When a C atom (in C10H24N3W; bonded to 3 H and N; one of 2 alike) of the adsorbed product of the step O-H* + W(NtBu)2(NMe2)2 → O-W(NtBu)2(NMe2)* + HNMe2 on (101)-oriented α-cristobalite SiO2 with a single-silanol surface concentration of 4.9 × 10¹⁴ cm⁻² (areal coverage of 0.61 per square nanometer) is calculated with r2SCAN+rVV10 (remark: the product may have lower forms), the shortest bond length C-H is 1.09 Å, the longest bond length C-H is 1.10 Å, the bond length C-N is 1.45 Å and the height above the adsorbate-free surface's top heavy atom is 2.6 Å.

We ran r2SCAN+rVV10 on a C atom (in C2H5; bonded to 3 H and C, and to W of the surface) of reacted ZnEt2 (split into C2H5Zn (on W) and C2H5 (on W)) on clean (110) surface of tungsten (areal coverage of 0.88 per square nanometer) (remark: other products may be lower) and found that its shortest bond length C-H is 1.09 Å, its longest bond length C-H is 1.15 Å, its bond length C-C is 1.52 Å, its bond length C-W (to the surface) is 2.52 Å and its height above the adsorbate-free surface's top heavy atom is 2.6 Å.